[rev-vdW-DF2] elementary step Rh(acac)(CO)2* → Rh(CH3C(O)CHC(CH2)O)(CO)2* + H* on Al-precovered Rh(111) (11.4 Al/nm²), 1.57 nm² cell, acac: acetylacetonate (remark: this method missed its lab check on clean surfaces' barriers; the layer has a lower arrangement that the search missed; the surface itself rearranges; the search may have missed a lower arrangement of the layer; it binds differently on the clean surface; further bonds break past the saddle): transition-state energy relative to that on the clean surface, both referenced to the gas phase = 0.06 eV
[RPBE//rev-vdW-DF2] reaction Ru(EtCp)2* + O* → Ru(EtCp)* + cyclo[C(CH2CH3)(O)CHCHCHCH]* on Ru(10-15) precovered with 5.9 O per nm², 1.69 nm² cell (remark: the layer rearranges into a higher form than its reference, and a lower one may exist; the search may have missed a lower arrangement of the layer; only an estimate, as no saddle converged; the clean surface's cell may differ in width; the clean surface's value is doubtful): transition-state energy relative to that on the clean surface, both referenced to the gas phase = 1.95 eV
[r2SCAN+rVV10//rev-vdW-DF2] dissociation HCOOH* → COOH* + H* on the Mo(110) surface precovered with 1.1 toluene molecules per nm², 1.75 nm² cell (remark: the same calculation in rev-vdW-DF2 missed its lab check on clean surfaces' barriers; the barrier may be too high, as the path starts above the reactants' lowest state; the clean surface's cell may differ in width): transition-state energy relative to that on the clean surface, both referenced to the gas phase = -0.05 eV
[optB88-vdW//rev-vdW-DF2] the reaction Ir(MeCp)(chd)* → Ir(cyclo[CH2CHCHCHCHCH])(MeCp)* + H* on Ir(111) precovered with 5.6 CO per nm², 1.61 nm² cell, chd: 1,3-cyclohexadiene (remark: the same calculation in rev-vdW-DF2 missed its lab check on clean surfaces' barriers; it binds differently on the clean surface): transition-state energy relative to that on the clean surface, both referenced to the gas phase = -0.30 eV